Calculated properties

Task: estimate the rev-vdW-DF2 result for Ce1 H1 I2 [P6_3/mmc].
Answer: formation energy -1.41 eV per atom